First-principles data

Task: estimate the RPBE result for BeCdSSe in P3m1.
Answer: elastic constant C13 38.05 GPa, elastic constant C33 146.5 GPa, elastic constant C44 21.65 GPa, Poisson's ratio (Hill average) 0.322, longitudinal speed of sound in a polycrystal 4.465 km/s and transverse speed of sound in a polycrystal 2.288 km/s

Q: What does HSE06 hybrid DFT give for SnSi₃ in P3m1 (+1.6% (0001) biaxial strain, out-of-plane dimension fixed)?
A: The calculated smallest direct gap is 0.387 eV.

Task: estimate the rigid-ion Morse (force field) result for Ba2ZrTiO6 in P4mm (-3% biaxial strain in the (001) plane) (remark: doubtful).
Answer: volume 13 Å³ per atom

Task: estimate the GGA-PBE result for InFe₂Co₄Ge in P4/nmm.
Answer: calculated band gap 0.0 eV

Task: estimate the GGA-PBEsol result for ZrNbSrBaO₆ in Pmmm.
Answer: volume 14 Å³ per atom

Task: estimate the GGA-PBEsol result for a two-dimensional crystal of MoWSeS₂Te (uniaxial ε = +1.6% along the shortest lattice translation).
Answer: transverse strain in the plane -0.319 %

Q: What does MACE-MPA-0 (machine-learned potential) give for Ti2Ta2Si3Ge in Pmm2?
A: The volume is 16 Å³ per atom.

Q: What does PET-OMat-S (machine-learned potential) give for Ni₃Co in R-3m (ε_biax = -1.5% in the (0001) plane)?
A: The energy relative to the unstrained cell is 6.950 meV/atom and the mean in-plane stress, positive in tension is -7.128 GPa.

Q: What does SCAN give for La4Zr3O12 in R-3?
A: The hole mass (harmonic mean over directions) is 1.186 m_e.

Q: What does DFT-LDA give for Hf2SnGeO8 in Cm (remark: doubtful)?
A: The hole mass (harmonic mean over directions) is 4.827 m_e.

Q: What does GGA-PBE give for SnHfP₂Br₂ in Pm?
A: The density of states within about 0.2 eV of the Fermi level is 0.308 states/eV per atom.

Task: estimate the GFN1-xTB (tight binding) result for SnGeSi₄N₈ in Pm.
Answer: calculated band gap 1.7 eV

Task: estimate the DFT-LDA result for BAl₃As₄ in Amm2 (ε_biax = +1.5% in the (100) plane) (remark: doubtful: the gap is so narrow that the bands may be inverted).
Answer: mean electron effective mass 0.10 electron masses

Q: What does GGA-PBE give for Zr₂HfC₃ in P-3m1?
A: The density of states within about 0.2 eV of the Fermi level is 0.147 states/eV per atom, the Drude plasma energy (mean over directions) is 3.238 eV, the Drude plasma energy (in the basal plane) is 3.226 eV, the Drude plasma energy (along c) is 3.260 eV, the resistivity times mean free path, ρλ (mean over directions) is 30.60 10⁻¹⁶ Ω m² and the resistivity times mean free path, ρλ (in the basal plane) is 31.04 10⁻¹⁶ Ω m².

Q: What does PBE+D3(BJ) give for K₆O₂BrI in P4/mmm?
A: The mean electron effective mass is 0.34 electron masses.

Task: estimate the DFT-LDA result for Ni₈CoFe₃ in P2/m.
Answer: volume 10 Å³ per atom